1. Y6ZnGeN8 (P-42m), Si substituting for Ge, 1 in 4: GGA-PBEsol calculated maximum gap around the Fermi energy 0.399 eV, calculated HOMO-LUMO gap 0.399 eV
2. IrRh2In4 (10-11) (R-3m, rhombohedral), film 11.5 angstroms in thickness: SCAN+rVV10 DOS within ~0.2 eV of EF 0.575 states/eV per atom
3. rhombohedral Sb2Te3, rhenium substituting for antimony, substitution level 1/14: optB86b-vdW total spin moment ms of the cell 1.922 μ_B, maximum spin magnetic moment on a single atom 1.045 μ_B
4. CrCo (Pmma), (001) surface, 8.6 Å film: MEAM (force field) E_surf 1.84 J/m2